crystal  symmetry  functional  remark  θ_D^el [K]
ordered Cd0.25Hg0.75Se  P-43m, #215  PET-OMat-S (machine-learned potential)  -  154.7
ScInAlGaO6  R3, #146  PBEsol  -  596.9
HfZrC  Pmn2_1, #31  LDA  -  398.5
SnPb3Te4  Pm-3m, #221  r2SCAN+rVV10  -  195.2
HfMoN2  P-6m2, #187  PBEsol  -  613.1
NaAgP4Bi2Se12  P1, #1  PET-OMat-S (machine-learned potential)  -  133.8
Ag4GeCS6  Cm, #8  SevenNet-0 (machine-learned potential)  -  109.7
InAlB2Sb4  Cm  PET-OMat-S (machine-learned potential)  -  260.4
Sn2CSi9  P3, #143  MACE-MPA-0 (machine-learned potential)  -  363.7
ordered SnTe0.5Se0.5  P4/mmm, #123  PBE  doubtful  225.4
Ti2N2O  Cmc2_1, #36  PBEsol  -  415.1
In2GaAlSb4  Cm, #8  PET-OMAD-S+D3(BJ) (machine-learned potential)  -  214.6